r²SCAN predicts that stannite-type ZnCu2SiTe4 has a lattice constant a of 5.978 Å and a c of 11.90 Å. In the lab, ZnCu2SiTe4 (I-42m) shows a = 5.972 Å (tetragonal).
r²SCAN predicts that a neutral Ge vacancy (site 4 of 6) in Ge11C (space group C2) (24-atom cell, Ge-rich) has a ΔE_f of 1.64 eV.
MS-PBEl predicts that a (100)-oriented TiSiC2 surface (space group P-4m2, no. 115) (7.9-Å-thick slab) has a computed direct band gap of 0.719 eV.
EAM (force field) gives AlCo3Zr2 (space group P63/mmc, no. 194) a polycrystalline shear modulus in the Voigt-Reuss-Hill approximation of 44.72 GPa, a polycrystalline Young's modulus (Hill) of 121.0 GPa, a single-crystal elastic constant C11 of 204.7 GPa, a single-crystal elastic constant C12 of 102.2 GPa, a single-crystal elastic constant C13 of 101.2 GPa and a single-crystal elastic constant C33 of 212.6 GPa.
HSE06 gives Hg3TeSe2 (space group Cmc21, no. 36) an atomic volume of 31.5 Å³/atom.
HSE06 gives a (110)-oriented Ni4Rh surface (space group I4/m, no. 87) (4.0-Å-thick slab) (remark: doubtful) a work function of 4.15 eV.
PBEsol gives a (100)-oriented Rh2O3(II)-type iron(III) oxide surface (10.3-Å-thick slab) a density of states within about 0.2 eV of the Fermi energy of 0.673 states/eV per atom, a spin polarisation in the vicinity of the Fermi level of -87.66 % and a max. atomic spin moment m_s of 2.368 μ_B.
N12 gives tellurium on the zinc site (site 1 of 2) in α-zinc orthovanadate (1 in every 6 substituted) a net spin magnetisation per cell of 2.001 μ_B and a max. atomic spin moment m_s of 0.769 μ_B.
r²SCAN gives Ti3Ge (space group Cmcm, no. 63) an atomic volume of 16.0 Å³/atom.
r²SCAN gives a (10-10)-oriented CuNiSb2 surface (space group P-3m1, no. 164) (14.0-Å-thick slab) a density of states within about 0.2 eV of the Fermi energy of 0.384 states/eV per atom.
PBEsol gives lithium on the magnesium site in MnMg2O3 (space group C2/m, no. 12) (1 in every 8 substituted) a computed E_gap (HOMO-LUMO) of 0.070 eV.
PBEsol predicts that Nb5HfB4 (space group P4/m, no. 83) has a density of states within about 0.4 eV of the Fermi energy of 0.413 states/eV per atom and an alloy formation enthalpy from the P4/mbm parent compounds Nb3B2 and Hf3B2 of 11.18 meV per atom.
rev-vdW-DF2 predicts that ReVWMoTe8 (space group Cm, no. 8) has a direction-averaged hole mass m_h (harmonic mean) of 1.923 m_0 and an alloy formation enthalpy from the Imm2 parent compounds Mo2VReTe8 and W2VReTe8 of -0.674 meV per atom.
r²SCAN gives lanthanum on the barium site in SrSi2-type barium disilicide (1 in every 8 substituted) a ΔE_sub of 0.03 eV.
v2-sregTM gives Ga2Co2Y (space group I4/mmm, no. 139) a computed band gap of 0.00 eV.
PBEsol gives cobalt on the nickel site in AlNi2V (space group Fm-3m, no. 225) (1 in every 16 substituted) (remark: doubtful) a net spin magnetisation per cell of 1.703 μ_B.